Calculated properties

NbP (Fm-3m) | DFT-PBEsol | electronic DOS in a window of about ±0.2 eV centered on the Fermi energy: 0.708 states/eV per atom | mean Fermi speed: 6.988 10⁵ m/s
gamma TiAl, -2.4% biaxial strain in the (100) plane | DFT-PBEsol | electronic DOS in a window of about ±0.2 eV centered on the Fermi energy: 0.868 states/eV per atom | mean Fermi speed: 3.833 10⁵ m/s | strain energy per atom: 13.69 meV per atom | average of the two in-plane principal stresses (tension taken as positive): -5.265 GPa